First-principles data

Within DFT-r2SCAN, VRuCoGa [P4mm] is found to have an enthalpy of formation of -0.35 eV/atom.
Within rVV10, C22F14 [C2/m] (pressurized to 2 GPa) is found to have a wavenumber of the lowest-lying optical phonon at the Brillouin zone centre (negative if imaginary) of 26.47 cm-1.
Ti2RhAl5 [C2/m] was studied in DFT-HSE06, where its enthalpy of formation equals -0.47 eV/atom.
Within optB88-vdW, NbZn2Ge [P4/mmm] is found to have an enthalpy of formation of -0.10 eV/atom.
KAg2PCl6 [R3] (+3% biaxial strain in the (0001) plane) was studied in DFT-HSE06, where its calculated energy band gap equals 3.91 eV.
TaTiW4 [C2/m] (ε_[010] = -0.8%, uniaxial) was studied in PBEsol+DMFT, where its maximum long-time d-shell magnetic moment in the paramagnetic phase equals 0.098 μ_B, its largest instantaneous d-shell moment m_inst equals 1.586 μ_B and its quasiparticle mass enhancement equals 1.029.
Within DFT-PBEsol, NaHgS [C2/m] is found to have a hole effective mass mh* harmonically averaged over directions of 0.719 m0, a G_VRH of 6.86 GPa, an isotropic Young's modulus in the Voigt–Reuss–Hill (VRH) scheme of 18.13 GPa, a polycrystalline Poisson's ratio ν (Hill average) of 0.322 and a longitudinal wave speed cL in a polycrystal of 2.160 km/s.
Mg2Co2Ge [P4/mbm] was studied in DFT-PBEsol, where its bulk modulus equals 112 GPa.